Calculated properties

LAK on r2SCAN geometries run on amorphous multicomponent oxide with In, Ga and Zn cations in a mole ratio of 5:1:6, In atom (bonded to 5 O; 3.96 Å from the defect) at interstitial H (charge +1; as a hydroxyl; nearest metals Zn at 2.5 Å, Zn at 2.5 Å, Zn at 2.5 Å, Zn at 2.6 Å and Zn at 2.8 Å) (remark: such values missed their lab check, which had only other elements; a learned potential made the glass; includes a lasting rearrangement of the glass; the sign means little, as η is near 1) finished: C_Q (e²qQ/h) of ¹¹⁵In = -166 MHz
LAK on r2SCAN geometries run on amorphous indium gallium oxide with an atomic In:Ga ratio of 2:1, In atom (bonded to 5 O at 2.04 to 2.31 Å), quenched structure 3, no defects (remark: such values missed their lab check, which had only other elements; a learned potential made the glass) finished: C_Q (e²qQ/h) of ¹¹⁵In = 176 MHz
LAK on r2SCAN geometries run on glassy In2O3, In atom (bonded to 5 O; 3.57 Å from the defect) at interstitial H (charge -1; as a hydroxyl; nearest metals In at 2.5 Å, In at 2.6 Å, In at 2.8 Å, In at 2.9 Å and In at 3.0 Å) (remark: such values missed their lab check, which had only other elements; a learned potential made the glass; it may ionize in a larger cell; metals trap two of the electrons, and in HSE06 such forms are almost never as stable as charge +1; includes a lasting rearrangement of the glass) finished: C_Q (e²qQ/h) of ¹¹⁵In = 273 MHz
LAK on r2SCAN geometries run on amorphous indium zinc oxide with an atomic In:Zn ratio of 1:1, In atom (bonded to 5 O at 2.06 to 2.24 Å), quenched structure 5, no defects (remark: such values missed their lab check, which had only other elements; a learned potential made the glass) finished: C_Q (e²qQ/h) of ¹¹⁵In = -139 MHz
r2SCAN with semicore states run on amorphous multicomponent oxide with In, Ga and Zn cations in a mole ratio of 10:1:1, In atom (bonded to 5 O at 2.05 to 2.24 Å), quenched structure 6, no defects (remark: such values missed their lab check, which had only other elements; a learned potential made the glass) finished: C_Q (e²qQ/h) of ¹¹⁵In = -145 MHz
LAK on r2SCAN geometries run on amorphous indium zinc oxide with an atomic In:Zn ratio of 1:5, In atom (with a share of the trapped electrons; neighbours O at 2.06, 2.15 and 2.33 Å; nearest metal Zn at 2.61 Å; 5.18 Å from the defect) at interstitial H (charge -1; as a hydroxyl; nearest metals Zn at 2.3 Å, Zn at 2.3 Å, Zn at 2.5 Å, Zn at 2.5 Å and In at 2.6 Å) (remark: such values missed their lab check, which had only other elements; a learned potential made the glass; it may ionize in a larger cell; metals trap two of the electrons, and in HSE06 such forms are almost never as stable as charge +1) finished: C_Q (e²qQ/h) of ¹¹⁵In = -384 MHz, quadrupolar asymmetry parameter ηQ = 0.56
r2SCAN meta-GGA run on amorphous indium zinc oxide with an atomic In:Zn ratio of 5:1, In atom (bonded to 6 O; 3.12 Å from the defect) at an O vacancy (charge 0; the missing O was bonded to 1 In and 2 Zn; nearest metals Zn at 1.6 Å, Zn at 1.6 Å, In at 1.8 Å, In at 3.1 Å and In at 3.6 Å) (remark: such values missed their lab check, which had only other elements; a learned potential made the glass) finished: C_Q (e²qQ/h) of ¹¹⁵In = -262 MHz, quadrupolar asymmetry parameter ηQ = 0.59
HSE06 on r2SCAN geometries run on amorphous multicomponent oxide with In, Ga and Zn cations in a mole ratio of 3:1:1, In atom (neighbours O at 2.00, 2.03, 2.05 and 2.12 Å; nearest metal Ga at 3.13 Å; 2.39 Å from the defect) at an O vacancy (charge +2; the missing O was bonded to 3 In and 1 Zn; nearest metals Zn at 2.1 Å, In at 2.3 Å, In at 2.4 Å, In at 2.6 Å and Ga at 3.8 Å) (remark: such values missed their lab check, which had only other elements; a learned potential made the glass) finished: C_Q (e²qQ/h) of ¹¹⁵In = 206 MHz, quadrupolar asymmetry parameter ηQ = 0.89
r2SCAN with semicore states run on amorphous indium zinc oxide with an atomic In:Zn ratio of 2:1, In atom (bonded to 6 O at 2.13 to 2.25 Å), quenched structure 8, no defects (remark: such values missed their lab check, which had only other elements; a learned potential made the glass; the sign means little, as η is near 1) finished: C_Q (e²qQ/h) of ¹¹⁵In = 165 MHz
HSE06 on r2SCAN geometries run on amorphous multicomponent oxide with In, Ga and Zn cations in a mole ratio of 3:2:1, In atom (bonded to 6 O; 3.33 Å from the defect) at an O vacancy with one H 3.5 Å away (charge -1; as H on metal; the missing O was bonded to 1 Ga and 3 Zn; the metals nearest to the vacant site are Zn at 1.5 Å, Ga at 1.7 Å, Zn at 2.0 Å, In at 3.3 Å and Ga at 3.5 Å) (remark: such values missed their lab check, which had only other elements; a learned potential made the glass; metals trap two of the electrons, and in HSE06 such forms are almost never as stable as charge +1) finished: C_Q (e²qQ/h) of ¹¹⁵In = 220 MHz
r2SCAN with semicore states run on amorphous In-Ga oxide (In:Ga = 3:1), In atom (bonded to 6 O at 2.11 to 2.28 Å), defect-free, quenched sample 5 (remark: such values missed their lab check, which had only other elements; a learned potential made the glass; the sign means little, as η is near 1) finished: C_Q (e²qQ/h) of ¹¹⁵In = -192 MHz
LAK on r2SCAN geometries run on amorphous multicomponent oxide with In, Ga and Zn cations in a mole ratio of 2:1:2, In atom (bonded to 5 O; to 4 O without the defect; 2.67 Å from the defect) at two interstitial H from a split H2 (charge 0; as one H on metal and a hydroxyl; the metals nearest to either H are Zn at 1.6 Å, In at 2.7 Å, In at 2.8 Å, Zn at 2.8 Å and In at 3.1 Å) (remark: such values missed their lab check, which had only other elements; a learned potential made the glass) finished: C_Q (e²qQ/h) of ¹¹⁵In = -403 MHz